{"formula": "tetragonal Ag2EuSrTe2F2", "sg": "P4mm", "xc": "r2SCAN meta-GGA", "net magnetization [μ_B/atom]": 0.9}
{"formula": "monoclinic AlMn3Mg2S8", "sg": "C2/m", "xc": "r2SCAN meta-GGA", "net magnetization [μ_B/atom]": 0.3}
{"formula": "tetragonal Pt9MoSc2", "sg": "P4/mmm", "xc": "r2SCAN meta-GGA", "net magnetization [μ_B/atom]": 0.0}
{"formula": "alpha″-Fe8N", "xc": "r2SCAN meta-GGA", "net magnetization [μ_B/atom]": 2.3, "experimental value": "saturation moment per atom 2.49 μB (α″, at unit-cell volume 205.8 A3)"}
{"formula": "trigonal RuAgNaBr6", "sg": "P-31c", "xc": "r2SCAN+rVV10", "net magnetization [μ_B/atom]": 0.0}
{"formula": "trigonal FeAg2Rb3Cl9", "sg": "P-3m1", "xc": "r2SCAN+U+rVV10", "net magnetization [μ_B/atom]": 0.3}
{"formula": "trigonal Ag2EuBaAs2", "sg": "P-3m1", "xc": "r2SCAN+rVV10", "net magnetization [μ_B/atom]": 1.2}
{"formula": "orthorhombic Fe2WB", "sg": "Cmcm", "xc": "r2SCAN meta-GGA", "net magnetization [μ_B/atom]": 0.0}
{"formula": "CsCuCl2F", "sg": "I4/mmm", "xc": "r2SCAN+U+rVV10", "net magnetization [μ_B/atom]": 0.0}
{"formula": "CoRuRh2", "sg": "P4/mmm", "xc": "r2SCAN meta-GGA", "net magnetization [μ_B/atom]": 0.7}
{"formula": "monoclinic MnGe5Cl12", "sg": "C2/m", "xc": "r2SCAN+U+rVV10", "net magnetization [μ_B/atom]": 0.3}
{"formula": "LiCaCu2Cl6", "sg": "P-1", "xc": "r2SCAN+U", "net magnetization [μ_B/atom]": 0.1}
{"formula": "orthorhombic InBa2", "sg": "Pnma", "xc": "r2SCAN meta-GGA", "net magnetization [μ_B/atom]": 0.2}
{"formula": "Mn2FeTa6O18", "sg": "C2/m", "xc": "r2SCAN+U", "net magnetization [μ_B/atom]": 0.0}
{"formula": "monoclinic UIn3Br6", "sg": "P21/c", "xc": "r2SCAN+U", "net magnetization [μ_B/atom]": 0.3}
{"formula": "BeNiGe2O6", "sg": "C2/c", "xc": "r2SCAN+U", "net magnetization [μ_B/atom]": 0.0}
{"formula": "tetragonal Ir2CoFe", "sg": "I-4m2", "xc": "r2SCAN meta-GGA", "net magnetization [μ_B/atom]": 1.2}
{"formula": "rhombohedral RhSrF6", "sg": "R-3", "xc": "r2SCAN meta-GGA", "net magnetization [μ_B/atom]": 0.1}
{"formula": "RbReF6", "sg": "R-3m", "xc": "r2SCAN meta-GGA", "net magnetization [μ_B/atom]": 0.2}
{"formula": "trigonal NpKCl6", "sg": "P-31c", "xc": "r2SCAN+rVV10", "net magnetization [μ_B/atom]": 0.0}
{"formula": "orthorhombic ScCuEuS3", "sg": "Cmcm", "xc": "r2SCAN meta-GGA", "net magnetization [μ_B/atom]": 0.0}
{"formula": "tetragonal Pt14CrTa", "sg": "P4/mmm", "xc": "r2SCAN meta-GGA", "net magnetization [μ_B/atom]": 0.0}
{"formula": "orthorhombic Ir2RuNi", "sg": "Pmmm", "xc": "r2SCAN meta-GGA", "net magnetization [μ_B/atom]": 0.0}
{"formula": "tetragonal IrCo", "sg": "P4/mmm", "xc": "r2SCAN meta-GGA", "net magnetization [μ_B/atom]": 0.0}